Computed values

formula & symmetry & case & theory & DOS near E$_{F}$ (about ±0.4 eV) [states/eV per atom] \\
\hline
Pd2AgTe4 & I41/amd & Se substituting for Te, 1 in 16 & DFT (LDA) & 0.569 \\
RhPt2Zn & Cmmm & - & DFT (r2SCAN) & 0.715 \\